With DFT (r2SCAN), we obtain for the (010) IrGaGe2 surface (space group Cmcm) (12.8 Å slab) a mean nearest-neighbour distance of 2.566 Å, a slab thickness between the outermost nuclei of 11.85 Å and a smallest interatomic separation of 2.456 Å.